formula, symmetry, case, functional, remark, result
ordered Ta0.5Nb0.5AsP, Cm, -, PBEsol, -, minimum first-shell coordination distance d_min of Nb 2.562 Å; longest Nb–X distance (X = first-shell neighbor) 3.306 Å
ordered NbAs0.25P0.75, C2, -, PBEsol, -, minimum first-shell coordination distance d_min of Nb 2.508 Å; longest Nb–X distance (X = first-shell neighbor) 2.573 Å
CN3Nb2V2, Cm, -, PBE, -, minimum first-shell coordination distance d_min of Nb 2.064 Å; longest Nb–X distance (X = first-shell neighbor) 2.270 Å
NbS5Se3W3, Pm, -, PBE+D3(BJ), -, minimum first-shell coordination distance d_min of Nb 2.440 Å; longest Nb–X distance (X = first-shell neighbor) 2.560 Å
NbS4Te4W3, Pm, -, r2SCAN+D3(BJ), -, minimum first-shell coordination distance d_min of Nb 2.411 Å; longest Nb–X distance (X = first-shell neighbor) 2.411 Å
MoNbPt2, Pm, -, r²SCAN, -, minimum first-shell coordination distance d_min of Nb 2.720 Å; longest Nb–X distance (X = first-shell neighbor) 2.939 Å
Nb2CrSe4, C2/m, -, PBEsol, doubtful, minimum first-shell coordination distance d_min of Nb 2.555 Å; longest Nb–X distance (X = first-shell neighbor) 2.899 Å
CNNb2, Pm, "biaxially strained by -3% in the (100) plane, cell otherwise fixed", r²SCAN, "doubtful: the k-mesh, or the interpolation on it, may be too coarse", minimum first-shell coordination distance d_min of Nb 2.102 Å
C2Hf3N2Nb, Cm, -, PBE, -, minimum first-shell coordination distance d_min of Nb 2.213 Å; longest Nb–X distance (X = first-shell neighbor) 2.335 Å
Hf2Nb2Mo2C5, Cm, -, r²SCAN, -, minimum first-shell coordination distance d_min of Nb 2.101 Å; longest Nb–X distance (X = first-shell neighbor) 2.301 Å
RuV2NbO8, Cm, -, PBEsol, -, minimum first-shell coordination distance d_min of Nb 1.794 Å; longest Nb–X distance (X = first-shell neighbor) 2.238 Å